Calculated properties

At the HSE06 level, a nitrogen substitutional on oxygen neighboring a boron substitutional on magnesium (N_O–B_Mg) in rock-salt magnesium monoxide (remark: B_Mg–N_O(+4) has rearranged away from the named sites; B_Mg–N_O(+4) may not be converged) shows a transition level above valence band (+4/0) of 1.35 eV and a transition level below conduction band (+4/0) of 5.19 eV.

At the DD-RSH-CAM level, an indium substitutional on silicon (In_Si) in β-trisilicon tetranitride (remark: further charges may be stable) shows a zero phonon line (electron capture at charge 0) of 5.48 eV, a relaxation energy (electron capture at charge 0) of 0.99 eV, a mean phonon energy (electron capture at charge 0) of 87 meV, a lower bound on the Huang Rhys factor (electron capture at charge 0) of 11.5, a classical barrier to nonradiative capture (electron capture at charge 0) of 5.05 eV and an emission peak if radiative (electron capture at charge 0) of 4.48 eV.

According to DD-RSH-CAM, a hydrogen interstitial defect (H_i) in tungsten sulfide selenide (P-3m1) has a transition level above valence band (+1/0) of 1.09 eV, a transition level below conduction band (+1/0) of 0.31 eV, a transition level above valence band (0/-1) of 1.25 eV and a transition level below conduction band (0/-1) of 0.15 eV.

According to r2SCAN+U on a learned potential's paths, F migration by the vacancy mechanism in NiPdF6 (R-3) (charge: -1, path: the easiest) has a migration barrier of 1.06 eV.